Calculated properties

We ran ωB97M-V/SMD//B3LYP-D4 with no outer waters on aqueous [Au(C2H3O2)2]⁻ (linear, singlet, ligand bound by 2 carboxyl O; ligand, in any protonation state: acetate) and found that its Wiberg bond order of the Au–O(carboxyl) bond is 0.35.